Computed values

Q: What does r2SCAN, initial state alone give for InAsSe3 (space group Cmc21) (element: In)?
A: The mean In 3d5/2 core-electron binding energy (CEBE) neglecting final-state effects is 443.45 eV and the range of initial-state In 3d5/2 binding energies across sites is 0.00 eV.